DFT results

rhombohedral TaBaF7 (R3) | DFT-PBE | atomic volume: 15.0 Å3/atom